formula  space group  system  theory  remark  result
ordered Ga0.125Al0.875N  Cm  Cd substituting for Ga (Cd_Ga), ordered alloy  DFT (r2SCAN)  -  QTAIM charge of the Cd atom with the defect in the -1 charge state 0.95 e
alpha-Al2O3  -  Cd substituting for Al (Cd_Al)  DFT (r2SCAN)  this charge state isn't settled  QTAIM charge of the Cd atom with the defect in the +1 charge state 1.48 e; QTAIM charge of the Cd atom with the defect in the -1 charge state 1.30 e
4H-SiC  -  Cd substituting for Si (Cd_Si), Wyckoff 2b site, 4-fold coordinated by C, mean neighbour distance 1.89 Å  DFT (r2SCAN)  this charge state isn't settled  QTAIM charge of the Cd atom with the defect in the +1 charge state 0.81 e